DFT results

Task: estimate the r2SCAN+D4 result for Bi1 Cl1 Te1 [P6<sub>3</sub>mc] (orbitals: Bi Cl Te).
Answer: Te p-orbital character of the CBM in the freestanding monolayer 11 %